First-principles data

Calculations on the band of the Si-O stretch of OH bonded to Si (mixed with the bend of OH bonded to Si; motion of the slab's own bonds; 5 modes per cell) at the reacting site before the step O-H* + Ru(EtCp)(dmpd) → O-Ru(EtCp)* + Hdmpd (dmpd = 2,4-dimethylpentadienyl) on alpha-cristobalite SiO2 (101) surface carrying 4.9 × 10¹⁴ single silanols/cm² (A_cell = 1.6 nm²) with PBEsol (remark: not checked against measurements) yield an infrared intensity (per cell, field normal to the surface) of 300 km/mol.